Simulation summary

With r²SCAN, we obtain for YPdAs (No. 187) a basal-plane ρλ of 27.07 10⁻¹⁶ Ω m² and a ρ$_{0λ}$ along c of 15.60 10⁻¹⁶ Ω m².

With r²SCAN, we obtain for W$_{2}$AuPd$_{3}$ (No. 25) (remark: without LO-TO splitting) an ω$_{max}$(Γ) of 214 cm⁻¹.

Calculations on ZnInGaSe3Te (P1) with r²SCAN yield a static ε$_{r}$ of 10.4.

With PBEsol, we obtain for RuCoNiAl3 (P4mm) a compression modulus of 192 GPa.

Calculations on AlCo3Pt2 (P2/m) (on the lattice of FeCo3Pt2) with TASK yield a magnetic moment per atom of 0.94 Bohr magnetons per atom.

With PBEsol, we obtain for Th$_{4}$SiGe$_{3}$Se$_{4}$ (No. 12) a density of states N(E) averaged over approximately E$_{F}$ ± 0.4 eV of 0.239 states/eV per atom, a G$_{VRH}$ of 55.88 GPa, a Hill-averaged Young's modulus of 141.3 GPa, a Γ-point frequency of the computational cell's topmost phonon branch of 284.8 cm⁻¹, a polycrystalline Poisson's ratio ν (Hill average) of 0.264 and a longitudinal wave speed c$_{L}$ in a polycrystal of 4.429 km s⁻¹.

Calculations on TaSi$_{2}$C$_{3}$ (No. 156) (+2% [0001] uniaxial strain) with MACE-MPA-0 (machine-learned potential) yield an atomic volume of 11.9 Å³/atom.

Calculations on Pt$_{2}$CuAl$_{3}$ (No. 164) with rSCAN yield an atomic volume of 14.0 Å³/atom.

With PBEsol, we obtain for Tl2ZrBr5I (I4mm) (remark: without LO-TO splitting) an ω$_{max}$(Γ) of 228 cm⁻¹.

With DD-r2SCANH, we obtain for AlBN$_{2}$ (No. 115) ((110) plane strained biaxially by -0.75%) a calculated band gap of 5.12 eV.

With PET-OMAD-S (machine-learned potential), we obtain for rock-salt InSe (+1% [001] uniaxial strain) a lowest optical-branch frequency at the BZ center (negative for an imaginary mode) of 86.26 cm⁻¹.

With HSE06, we obtain for VNi$_{5}$ (No. 65) a formation enthalpy of 0.00 eV per atom.

With HSE06, we obtain for HfAu$_{4}$Ga (No. 65) an atomic volume of 17.7 Å³/atom.

Calculations on BaWF$_{6}$ (No. 225) (+1% [001] uniaxial strain) with PBEsol yield a calculated band gap of 0.00 eV.

Calculations on SrLiAs (P-6m2) with HSE06 yield a calculated band gap of 1.21 eV.

Calculations on trigonal BaSi$_{2}$ ((0001) plane strained biaxially by +0.75%) with HSE06 yield a density of states N(E) averaged over approximately E$_{F}$ ± 0.2 eV of 0.204 states/eV per atom, a Fermi-surface average of v$_{F}$ of 6.181 10⁵ m/s, an energy relative to the unstrained structure of 1.231 meV per atom and an average in-plane normal stress (+ tensile, − compressive) of 1.042 GPa.

With HSE06, we obtain for WTaNbRu3 (P4mm) a calculated band gap of 0.00 eV.

With PET-OMat-S (machine-learned potential), we obtain for CoPSe (No. 198) (remark: without LO-TO splitting) an ω$_{max}$(Γ) of 407 cm⁻¹.

With TASK, we obtain for Pb$_{4}$SnS$_{3}$Se$_{2}$ (No. 107) a calculated E$_{g}$^dir of 0.751 eV.

With PBE0, we obtain for BeHg4Se5 (I-4) (+2% biaxial strain in the (001) plane, other dimensions held) a calculated E$_{g}$^dir of 1.067 eV.

With r2SCAN+SOC, we obtain for Y2PdAg (P4/mmm) (-2% biaxial strain in the (110) plane) (remark: doubtful) a density of states N(E) averaged over approximately E$_{F}$ ± 0.2 eV of 0.714 states/eV per atom and a Fermi-surface average of v$_{F}$ of 5.189 10⁵ m/s.

Calculations on Ti4ZnInO2 (P-6m2) with PET-OMAD-S (machine-learned potential) (remark: without LO-TO splitting) yield an ω$_{max}$(Γ) of 536 cm⁻¹.

With PBEsol+SOC, we obtain for PtCu3 (Pm-3m) (+2.4% biaxial strain in the (001) plane) (remark: without LO-TO splitting) an ω$_{max}$(Γ) of 240 cm⁻¹.

Calculations on scheelite LuVO$_{4}$ (10 GPa) with SevenNet-l3i5 (machine-learned potential) yield a lowest optical-branch frequency at the BZ center (negative for an imaginary mode) of 114.2 cm⁻¹.